Crystal	Case	Theory	Remark	Hf 4f7/2 chemical shift referenced to the substrate's own Hf 4f7/2 line [eV]	Hf 4f7/2 CLS in the initial-state approximation, relative to the substrate peak [eV]	Final-state relaxation term in BE(Hf 4f7/2) − BE(substrate Hf 4f7/2) [eV]
bare m-HfO<sub>2</sub>(-111) surface	surface Hf atom (bonded to 6 O, and to O of the adsorbate; 0.8 Å below the adsorbate-free surface's top heavy atom) beside adsorbed atomic O, 0.76 nm⁻² coverage	r2SCAN ΔSCF on r2SCAN+rVV10 geometries	its lab check passed, but had no case like this; less sure for a transition metal in a compound	-0.09	-0.26	0.17